Ti3AlN4 [Pm-3m, No. 221] by r2SCAN => ΔSC 1.5 meV, relative spread of SC gap values 96 %, λL 39 nm, superconducting coherence length 52 nm, renormalized Sommerfeld coefficient γ0(1 + λep) 12 mJ/(K² mol of formula units), total density of states at EF (spin up + spin down) 0.37 per eV per atom
VGaInF6 [P312, No. 149] by HSE06 => clamped-ion dielectric permittivity ε(∞) 2.46, index of refraction 1.57, optical anisotropy Δn 0.002, reflectance in the transparent region below the gap 0.049, optical polarizability 11.5 Å³ per formula unit